Simulation summary

compound; space group; case; functional; remark; result
MnCoNi₂; No. 47; uniaxially strained by -3% along [100], zero transverse strain; SevenNet-l3i5 (machine-learned potential); -; "energy relative to the unstrained cell 10.85 meV/atom; uniaxial stress, positive in tension -10.95 GPa"
SnGe7Si2; R3m; -2% biaxial strain in the (0001) plane; PET-MAD-S 1.6 (machine-learned potential); -; "energy relative to the unstrained cell 8.678 meV/atom; mean in-plane stress, positive in tension -3.040 GPa"
InGa₃N₄; No. 115; +1.2% (001) biaxial strain; GFN1-xTB (tight binding); -; "energy relative to the unstrained cell 1.642 meV/atom; mean in-plane stress, positive in tension 1.530 GPa"
titanium(IV) oxide(B); No. 12; -2% [010] uniaxial strain; r2SCAN; -; "energy relative to the unstrained cell 4.002 meV/atom; uniaxial stress, positive in tension -5.150 GPa"
WMo₇N₈; No. 156; -3% (0001) biaxial strain; PET-OMAD-S (machine-learned potential); -; "energy relative to the unstrained cell 31.91 meV/atom; mean in-plane stress, positive in tension -18.29 GPa"
W₂MoS₃Se₃; -; 2D sheet, +1.2% in-plane uniaxial strain perpendicular to the shortest lattice vector; PET-MAD-S 1.6 (machine-learned potential); -; "energy relative to the unstrained cell 1.781 meV/atom; uniaxial stress, positive in tension 1.486 N/m"
monoclinic nickel diphosphide; -; +1.6% (100) biaxial strain; PW91; -; "energy relative to the unstrained cell 8.552 meV/atom; mean in-plane stress, positive in tension 5.680 GPa"
pilsenite (Bi₄Te₃); -; -3% (0001) biaxial strain; SevenNet-0+D3(BJ) (machine-learned potential); -; "energy relative to the unstrained cell 7.975 meV/atom; mean in-plane stress, positive in tension -1.341 GPa"
copper zinc tin selenide; No. 121; +1.5% (100) biaxial strain, out-of-plane dimension fixed; r2SCAN; -; "energy relative to the unstrained cell 4.370 meV/atom; mean in-plane stress, positive in tension 1.949 GPa"
GePbCSn; No. 156; +3% (0001) biaxial strain, out-of-plane dimension fixed; RPBE; -; "energy relative to the unstrained cell 15.93 meV/atom; mean in-plane stress, positive in tension 3.003 GPa"
hafnium(IV) silicate; No. 4; -2% (001) biaxial strain; B3LYP+D3(BJ); doubtful: it includes the strain energy of another functional's geometry; energy relative to the unstrained cell -3.775 meV/atom
SrSn₂As₂; No. 166; -1.6% (0001) biaxial strain; MACE-MPA-0 (machine-learned potential); -; "energy relative to the unstrained cell 3.190 meV/atom; mean in-plane stress, positive in tension -1.133 GPa"